a C3H4KN3OS3(101) slab (P-1) (outermost layer NS3, subsurface C3H3N, from the bulk band edges) was studied in HSE06, where its ionization energy equals 6.3 eV.
an AgGaSeS(011) slab (I212121) (outermost layer Ag, subsurface Se, from the bulk band edges) was studied in r²SCAN, where its ionization energy equals 5.6 eV.